| Formula | Functional | Interfacial energy [J/m^2] |
|---|---|---|
| Fe3Si in contact with InP(110) | r²SCAN | 1.41 |
| PdCoO2 on SiGe(110) | r²SCAN | -3.62 |
| CuGa2 in contact with AlGaAs2(110) | r²SCAN | 0.74 |
| Yb3Ge5 on 6H-SiC(0001) | r²SCAN | 1.97 |
| ZrB12 in contact with AlN(10-10) | r²SCAN | 2.50 |
| V2Ga5 in contact with ZnO(0001) | r²SCAN | 0.47 |
| Pd2Ga in contact with 4H-SiC(0001) | r²SCAN | 1.56 |
| Mo3S4 on Si(110) | r²SCAN | 0.63 |
| ScAu in contact with diamond(110) | r²SCAN | 3.14 |
| YB12 in contact with Cd2SeTe(001) | r²SCAN | 1.60 |
| Ta2Ni on SiGe(110) | r²SCAN | 0.49 |
| Sc3CoC4 on β-Ga2O3(100) | r²SCAN | -4.18 |